Within PBE+D3(BJ), Cu_i^{0} in W2S3Te [P3m1, no. 156] (24-site supercell, all Δμ = 0 relative to the elemental phases) is found to have a defect formation energy of 2.11 eV. Within optB88-vdW, WMoS2Se2 [Cm, no. 8] is found to have a volume of 20.0 Å³ per atom. A 2D sheet of Pt2SSe3 [Pm, no. 6] (number of layers: 1) was studied in optB88-vdW, where its theoretical smallest direct gap equals 1.543 eV. Within r2SCAN, YScTaNbO8 [P2, no. 3] is found to have a hole mass (harmonic mean over directions) of 1.991 m_e.